Compound & System & Theory & Remark & Result \\
\hline
Pt on Si's site near the interface of SiO2 on Si0.75Ge0.25(001) strained to Si & distance from interface 1 into the Si₀.₇₅Ge₀.₂₅: 3.4 Å & DFT-r2SCAN & one site in one model; one charge is only metastable & (+1/0) charge transition level above the VBM of Si₀.₇₅Ge₀.₂₅ -0.31 eV; (-1/-2) charge transition level above the VBM of Si₀.₇₅Ge₀.₂₅ 0.80 eV \\
a Si vacancy with added 3 H near the interface of pseudomorphic Si0.75Ge0.25 on Si(001) & 3.4 Å into the Si from interface 1 & HISS & one site in one model; one charge is only metastable; the same calculation in HSE06 missed its lab check & (+1/0) charge transition level above the VBM of Si₀.₇₅Ge₀.₂₅ -0.02 eV \\
interstitial Ge near the interface of HfO2/SiO2 on Si0.75Ge0.25(001) strained to Si & 7.0 Å into the Si0.75Ge0.25 from interface 4, the lower (001) face of Si0.75Ge0.25 against SiO2, bonded to 2 Ge + 4 Si at charge +2, bonded to 3 Si at charge -2 & DFT-HSE06 & one site in one model; one charge is only metastable; not converged with the cell's size; this method missed its lab check & (-1/-2) charge transition level above the VBM of Si₀.₇₅Ge₀.₂₅ 1.13 eV; trap level (-1/-2) below E_C of Si₀.₇₅Ge₀.₂₅ -0.21 eV; E_t − E_v (-1/-2), a-HfO₂ 4.60 eV; trap depth below the conduction band of amorphous HfO₂, -1/-2 transition 0.95 eV; E_t − E_v (-1/-2), a-SiO₂ 5.17 eV; trap depth below the conduction band of amorphous SiO₂, -1/-2 transition 2.30 eV \\